Q: What does DFT (r2SCAN) give for CuInSn₂O₆ (R3) (ε_[0001] = -1.5%, uniaxial)?
A: The DOS within ~0.2 eV of E_F is 0.750 states/eV per atom, the energy difference ΔE with respect to the unstrained lattice is 1.235 meV per atom and the applied uniaxial stress (σ > 0 for tension) is -1.889 GPa.

Task: estimate the r²SCAN+D3(BJ) result for Mo10B4AsP (I422).
Answer: DOS within ~0.4 eV of E_F 0.625 states/eV per atom